BaMg4Ge3 (P4/mmm) (r2SCAN-relaxed structure) was studied in LAK (remark: its Fermi surface is small, so slight doping could change this greatly), where its average Fermi velocity equals 3.12 ×10⁵ m/s.

CuAl2-type AgIn2 (r2SCAN-relaxed structure) was studied in DFT-HSE06, where its average Fermi velocity equals 14.4 ×10⁵ m/s.

TiRuSi (Pnma) (crystal structure from r2SCAN, cell edges b, a, c in order of increasing length) was studied in DFT-r2SCAN, where its average Fermi velocity equals 2.32 ×10⁵ m/s.

B33 ZrPd (at the r2SCAN equilibrium geometry, lattice constants ordered a < c < b) was studied in DFT-r2SCAN (remark: the lattice has imaginary phonons at 295 K in one or more functionals), where its average Fermi velocity equals 4.53 ×10⁵ m/s.

Y3Ge4 (Cmcm) (r2SCAN structure, axes a < b < c) was studied in DFT-PBEsol, where its average Fermi velocity equals 5.10 ×10⁵ m/s.

Within r2SCAN + spin-orbit coupling, CaPtGe2 (Immm) (r2SCAN-relaxed structure, a < b < c) is found to have an average Fermi velocity of 5.88 ×10⁵ m/s.

Within LAK, Pd2Sb (Cmc21) (at the r2SCAN equilibrium geometry, lattice constants ordered a < c < b) is found to have an average Fermi velocity of 5.59 ×10⁵ m/s.

LaZnSn (P63/mmc) (r2SCAN structure) was studied in DFT-r2SCAN, where its average Fermi velocity equals 4.21 ×10⁵ m/s.

gamma-MgAgSb (r2SCAN-relaxed structure) was studied in DFT-r2SCAN (remark: without dispersion, so weakly bound layers or chains may lie too far apart), where its average Fermi velocity equals 6.66 ×10⁵ m/s.

Within DFT-HSE06, permingeatite (Cu3SbSe4) (r2SCAN-relaxed structure) (remark: its Fermi surface is small, so slight doping could change this greatly) is found to have an average Fermi velocity of 2.71 ×10⁵ m/s.

Within r2SCAN + spin-orbit coupling, CsCl-type YAg (r2SCAN-relaxed structure) is found to have an average Fermi velocity of 6.58 ×10⁵ m/s.

Within DFT-r2SCAN, Hf4Al3 (P6/mmm) (r2SCAN structure) is found to have an average Fermi velocity of 5.50 ×10⁵ m/s.

Within DFT-HSE06, Ta3Al2C (P4132) (r2SCAN-relaxed structure) is found to have an average Fermi velocity of 3.93 ×10⁵ m/s.

Within DFT-PBEsol, Pd5TlAs (P4/mmm) (r2SCAN-relaxed structure) is found to have an average Fermi velocity of 6.77 ×10⁵ m/s.

ScCo2Si2 (I4/mmm) (r2SCAN-relaxed structure) was studied in DFT-HSE06, where its average Fermi velocity equals 7.43 ×10⁵ m/s.

Within DFT-r2SCAN, LaNiZn (P-62m) (r2SCAN-relaxed structure) is found to have an average Fermi velocity of 3.96 ×10⁵ m/s.

CaSb2 (P21/m) (crystal structure from r2SCAN, cell edges b, a, c in order of increasing length) was studied in DFT-PBEsol (remark: without dispersion, so weakly bound layers or chains may lie too far apart), where its average Fermi velocity equals 5.82 ×10⁵ m/s.

ScNiGe (Pnma) (crystal structure from r2SCAN, cell edges b, a, c in order of increasing length) was studied in r2SCAN + spin-orbit coupling, where its average Fermi velocity equals 4.28 ×10⁵ m/s.

Within LAK, hexagonal Cu3P (r2SCAN-relaxed structure) is found to have an average Fermi velocity of 5.95 ×10⁵ m/s.

Cu2HfIn (Fm-3m) (r2SCAN-relaxed structure) was studied in r2SCAN + spin-orbit coupling, where its average Fermi velocity equals 7.93 ×10⁵ m/s.

Heusler LuNi2Sn (Fm-3m) (r2SCAN-relaxed structure) was studied in LAK, where its average Fermi velocity equals 4.22 ×10⁵ m/s.

TaPd2 (Immm) (r2SCAN-relaxed structure, a < b < c) was studied in DFT-HSE06, where its average Fermi velocity equals 7.03 ×10⁵ m/s.

TiIrGe (Pnma) (crystal structure from r2SCAN, cell edges b, a, c in order of increasing length) was studied in LAK, where its average Fermi velocity equals 2.41 ×10⁵ m/s.

Ta2CrB2 (P4/mbm) (r2SCAN-relaxed structure) was studied in LAK, where its average Fermi velocity equals 3.57 ×10⁵ m/s.